Computed values

compound; symmetry; system; functional; result; expt.
LiAgH2; Cmme; no spin; DFT-r2SCAN; E_f -0.07 eV/atom; -
LiIr2SnSi2; P63/mmc; -; DFT-r2SCAN; E_f -0.55 eV/atom; -
Hf4CN3 (01-15) surface; R-3m; -; DFT-r2SCAN; surface energy σ 1.99 J/m2; -
Tl2HgSiSe4; I-42m; -; r2SCAN+rVV10; "theoretical density 7.39 g cm⁻³; decomposition energy ΔEd (compound minus competing phases) -1 meV/atom; crystal binding energy relative to isolated atoms 3.11 eV/atom"; density = 7.39 g/cm³ (tetragonal, X-ray density)
RhBO3; P63/m; -; DFT-r2SCAN; "theoretical density 5.23 g cm⁻³; decomposition energy ΔEd (compound minus competing phases) 170 meV/atom; crystal binding energy relative to isolated atoms 5.62 eV/atom"; -
MnScGaS4; Pnma; gap: HSE06, wavelength: 589, thickness: 500; r2SCAN with independent particles and HSE06's gap, at 589 nm; "real part of the refractive index at 589 nm (provided the direct gap exceeds the photon energy) 2.64; Δn at 589 nm (for hν < direct Eg) 0.120"; -
trimagnesium dinitride (001) surface; C2/m; -; DFT-r2SCAN; surface energy σ 1.06 J/m2; -
YNb3O6; P6322; -; DFT-HSE06; theoretical Eg (direct) 2.36 eV; -